Simulation summary

We ran HSE06@PBE on the (110) surface plane of zinc-blende InP in No. 216 (12.5 Å film) and found that its theoretical min. direct gap is 1.775 eV. Measurements on bulk InP (sphalerite, F-43m) find a band gap of 1.35 eV (at Γ).

We ran PBE on the (100) surface plane of SnTiSr₂O₆ in No. 127 (5.7 Å film) and found that its electron affinity is 3.01 eV.

When the (010) surface plane of VHfSi₄ in No. 38 (5.4 Å film) is calculated with PBE, the mean nearest-neighbour distance is 2.497 angstrom, the slab thickness between the outermost nuclei is 3.979 angstrom and the minimum distance between any two atoms is 2.379 angstrom.

When the (101̄0) surface plane of Sn₂AuLi in No. 164 (3.7 Å film) is calculated with LDA (remark: doubtful), the electronic density of states near the Fermi level (within about 0.2 eV) is 0.443 states/eV per atom.

When ZnCdHg2S3Se in Pmm2 is calculated with LDA, the Debye characteristic temperature from elastic data is 200.1 K.

We ran LDA on Al₂In₃N₂As₃ in No. 8 and found that its E_f is -0.36 eV/atom.

When Nb incorporated on the Ge sublattice (NbGe) in HfZn₂GeO₆ in No. 146 (1 in 4) is calculated with PBE (remark: doubtful: it includes the strain energy of another functional's geometry), the substitution energy is -2.03 eV.

When the neutral vacancy (VAu) in face-centered cubic Au (27-atom cell, from the pure elements) is calculated with PBE (remark: doubtful), the ΔEf is 0.40 eV. When Au (fcc, Fm-3m) is measured, the vacancy formation energy is 0.94 eV (dilatometry and X-ray lattice expansion).

We ran PET-MAD-S 1.6 (machine-learned potential) on the (110) surface of tetragonal SrC2 in I4/mmm (5.8 Å film) and found that its E_surf is 0.39 J/m2.

When W₂Ta₂C₃N in No. 42 is calculated with rSCAN (remark: doubtful: it includes the strain energy of another functional's geometry), the E_f is -0.52 eV/atom.

We ran PBEsol on the (010) surface plane of Zr₃Hf₃SiC₂N₃ in No. 8 (15.0 Å film) and found that its E_surf is 3.21 J/m2.

When the (100) surface of Sc4InN5 in C2/m (18.4 Å film) is calculated with PBE, the WF is 3.03 eV.

We ran PBE on F incorporated on the O sublattice (F_O) (2-fold site) in V₄SrCs₂O₁₂ in No. 123 (8.33% F) and found that its net spin magnetisation per cell is 1 Bohr magnetons and its largest on-site spin moment is 0.264 Bohr magnetons.

When a neutral C vacancy (VC) (site 2 of 2) in 4H-SiC (72-atom cell) is calculated with HSE06 (remark: doubtful), the net spin magnetisation per cell is 0.500 Bohr magnetons and the largest on-site spin moment is 0.060 Bohr magnetons.

When the (10-10) surface of PbZnSSe in P63mc (3.4 Å film) is calculated with PBE, the theoretical electronic band gap is 1.43 eV.

When a neutral Sb vacancy (VSb) (site 2 of 2) in Bi₂SbTe₃ in No. 156 (36-atom cell) is calculated with PBE+D3(BJ), the average outward breathing displacement of the defect's nearest neighbours is -0.060 angstrom and the greatest distance moved by any host atom is 0.165 angstrom.